Calculated properties

With DFT-PBEsol, we obtain for a (10-10) slab of tantalum niobium carbide TaNbC<sub>2</sub> [R-3m] (3.6 Å thick layer) a mean distance to the closest neighbouring atom of 2.094 Å, a z<sub>max</sub> − z<sub>min</sub> of the slab's atomic positions of 2.288 Å and a closest atom–atom distance of 2.069 Å.
With DFT-PBEsol, we obtain for an atomically thin sheet of tungsten molybdenum sulfide WMoS<sub>4</sub> an ionization potential (IP) of 5.82 eV.
Calculations on Ba<sub>Ca</sub> (q = 0) in barium calcium tungsten oxide (Ba<sub>2</sub>CaWO<sub>6</sub>) [I4/m] (supercell size: 40 atoms, reference: pure elements) with DFT (r2SCAN) yield an energy of formation of 2.75 eV.
Calculations on a (10-10) slab of intermetallic GaSn [P6<sub>3</sub>/mmc] (3.8 Å thick layer) with DFT-PBE yield a workfunction of 4.11 eV.